First-principles data

Calculations on an YbS2(1 2 0) slab in P-1 (top layer 2 S, then 5 S) with DFT-r2SCAN yield an E_vac − EF of 5.53 eV.